Calculated properties

* α-quartz SiO2 in P3221, As on Si's site next to a vacancy of Si, charge 0, spin 1/2, about C1 symmetry, nucleus: O with 2 Si at 1.67 Å, part of the defect, 2.88 Å from the atom with the most spin: DD-PBE0 on HSE06 geometries ¹⁷O hyperfine coupling (Axx + Ayy + Azz)/3 0.62 MHz, uniaxial hyperfine constant b of the oxygen-17 nucleus (A∥ = a + 2b) -0.33 MHz, ¹⁷O quadrupolar coupling constant CQ -8.04 MHz, net unpaired spin inside the atomic Voronoi polyhedron -0.001 electrons
* 180° (100) domain wall of tetragonal PbTiO3, at +2% biaxial strain across the polar axis: HSE06 on r2SCAN+rVV10 geometries (remark: not checked against measurements) calculated band gap Eg (of a single domain, on the supercell's k-mesh) 2.89 eV, calculated band gap Eg (with the walls, on the supercell's k-mesh) 3.08 eV, E_VBM − E_VBM(single domain) -0.05 eV, conduction band edge relative to a single domain's 0.13 eV
* gas-phase abstraction Mo(PhEt)2 + H → Mo(cyclo[C(CH2CH2)CHCHCHCHCH])(PhEt) + H2, PhEt: ethylbenzene: r2SCAN-D4//ωB97X-D3(BJ) (remark: the same calculation in ωB97M-V missed its lab check on transition metals' reaction enthalpies) ΔH of reaction at 298 K -25.8 kJ/mol
* S_Al substitutional defect at the Σ9 (221)[1-10] symmetric tilt GB in NiAl (CsCl type), substituting for Al 0.3 Å from the boundary plane, one solute atom per 0.74 nm²: r²SCAN (remark: not checked against measurements) segregation energy relative to a substitutional site in bulk NiAl (negative = favorable segregation) -1.18 eV
* β-trisilicon tetranitride, tantalum incorporated on the silicon sublattice, net spin 1 μB at charge -2 and 0 μB at charge -3: HISS (remark: such values missed their lab check) vertical photoionisation energy for electron release from charge state -3 2.32 eV, vertical photoluminescence energy for hole capture at charge -3 4.30 eV
* monoclinic ZrO2, space group P21/c, doped with gadolinium (6.25% of cation sites) and containing 1.56% compensating oxygen vacancies, clamped to the polar phase's (111) plane at +2% biaxial strain, in its own lowest orientation, one quasi-random Zr30Gd2O63 cell: r²SCAN (remark: not checked against measurements) ΔE relative to the polar Pca2_1 film -3.6 meV per formula unit
* cubic gallium monoarsenide in F-43m, B substituting for Ga at the (111) coherent twin boundary, a rotation twin, charge 0, relative to its site in the bulk: HSE06 on r2SCAN geometries (VASP) (remark: not checked against measurements) site energy at 1.2 Å from the fault center toward the anion face (hexagonal stacking) 0.043 eV, E_seg (cubic stacking, 2.0 Å from the fault midplane toward the cation face) -0.011 eV
* O vacancy with added H near the interface of amorphous HfO2 on monolayer WSe2, 2.0 Å into the amorphous HfO2 from interface 1: r2SCAN+rVV10 (remark: one site in one model; the passivant doesn't stay bonded at the defect; a nearby site is lower; a lower state of another sort isn't counted; includes a wider rearrangement of the stack; an unsure charge correction; the same calculation in HSE06 missed its lab check) energy separation from the monolayer WSe2 VBM up to the (+3/+1) transition level 0.52 eV
* hexagonal vanadium(III) nitride in P-6m2, interstitial hydrogen diffusion, no tunneling, direction unspecified: r2SCAN + harmonic transition-state theory (remark: not checked against measurements) deuterium-to-hydrogen diffusivity ratio at 100 °C 0.38, deuterium-to-hydrogen diffusivity ratio at 400 °C 0.55, deuterium-to-hydrogen diffusivity ratio at 800 °C 0.63
* gaseous Zn(SiH3)2, name: bis(silyl)zinc: CCSD(T)//ωB97X-D3(BJ) (remark: not checked against measurements) vertical ionization energy 8.85 eV, ionization energy (adiabatic) 8.31 eV, adiabatic electron affinity 0.40 eV, vertical photodetachment energy of the anion 1.11 eV
* bare ruthenium(0001), reaction Ru(EtCp)(NC4H4) → C11H12NRu* + H* (by C-H scission; Ru(EtCp)(NC4H4) = (ethylcyclopentadienyl)(pyrrolyl)ruthenium) at a full inhibitor layer of butanethiol (bound by BuSH → C4H9S* + ½ H2; 5.7 per nm²), less one molecule per cell,, 1.57 nm² cell: optB88-vdW//r2SCAN+rVV10 (remark: not checked against measurements) energy change of reaction from isolated reactants to adsorbed products -0.24 eV
* cyclo-[CH2CH2CHCHCH] on Al-terminated Al3Ta(110): r2SCAN+rVV10//rev-vdW-DF2 (remark: the same calculation in rev-vdW-DF2 missed its lab check) E_form using CH4 gas and H2 gas as references 5.01 eV
* monoclinic HfO2 in P21/c, F on O's site, threefold O site, charge +1: r²SCAN F self-force constant along the softest principal axis 3.2 eV/Å², F self-force constant in the principal direction of intermediate stiffness 8.9 eV/Å², maximum principal value of the onsite force-constant tensor Φii of the fluorine atom 15.8 eV/Å²
* atomic Br adlayer on N-terminated ε-TaN(10-11), 1.12 nm² cell: RPBE//rev-vdW-DF2 (remark: not checked against measurements; the surface itself rearranges) average formation energy per adsorbate with respect to Br2 gas, 8.9 adsorbates/nm² -1.32 eV, average formation energy per adsorbate with respect to Br2 gas, 10.7 adsorbates/nm² -0.93 eV
* slab model of the orthorhombic Pca21 ZrO2 (011) surface (free-standing, 8 cation layers), polar axis c, at -1.5% biaxial strain, with 1 × (OH⁻ added on the positive face and H⁺ added on the negative face) per 37 Å² cell: PBEsol on r2SCAN+rVV10 geometries (remark: not checked against measurements) surface energy per unit area (mean of both faces, relative to the equally strained crystal and free H2O at 0 K) 1.03 J/m^2, energy relative to the bulk monoclinic (P21/c) phase without strain and free H2O at 0 K 357.6 meV per cation, ΔE_bulk of the parent crystal at the same strain vs. the strain-free m-phase (P21/c) 63.0 meV per cation
* gas-phase reaction Cu(iPr-amd)2 + H2O → Cu(OH)(iPr-amd) + HiPr-amd, iPr-amd: N,N'-diisopropylacetamidinato: transition-state theory on r2SCAN-D4//ωB97M-V (remark: not checked against measurements; the saddle lies below the separated products; the reactants first form a complex; the barrier from the reactants' complex may be much higher) log10 of the pseudo-first-order rate coefficient (s⁻¹) at 200 °C under 100 Pa of the co-reactant 6.5, log10 of the pseudo-first-order rate coefficient (s⁻¹) at 300 °C under 100 Pa of the co-reactant 5.9, log10 of the pseudo-first-order rate coefficient (s⁻¹) at 400 °C under 100 Pa of the co-reactant 5.3